Computed values

r2SCAN+rVV10 gives wurtzite Al0.67Sc0.33N with Ca on 2.08% of the cation sites and O on 2.08% of the anion sites (stress-free, one quasi-random Al31Sc16CaN47O cell) an effective coordination number (ECN) of Al of 4.0, an average bond distance of Al to its bonded neighbors of 1.908 angstrom, an effective coordination number (ECN) of Sc of 4.0, an average bond distance of Sc to its bonded neighbors of 2.074 angstrom, an effective coordination number (ECN) of Ca of 3.9 and an average bond distance of Ca to its bonded neighbors of 2.236 angstrom.